Simulation summary

The ligand transfer F* + Zn(acac)2 → acac* + ZnF(acac), which hands acac to a top Zn atom (originally bonded to 4 F and 1 O) on fluorinated wurtzite ZnO(10-10), with 11.9 F per nm² (1.34 nm² cell) was studied in r2SCAN+rVV10 (remark: not checked against measurements; the surface is metastable, as it has a lower form), where its energy of the most strongly bound state found (relative to the separated reactants) equals -2.37 eV and its reaction energy (from the most strongly bound state found to the separated products) equals 2.42 eV.